crystal, symmetry, system, functional, remark, result
orthorhombic Zr4PtCu, No. 65, -, HSE, without LO-TO splitting, highest Γ-point phonon frequency 229 cm⁻¹
trigonal PtPd2, No. 164, +3% biaxial (0001) strain at constant perpendicular cell length, r²SCAN, -, wavenumber of the lowest-lying optical phonon at the Brillouin zone centre (negative if imaginary) 72.97 cm⁻¹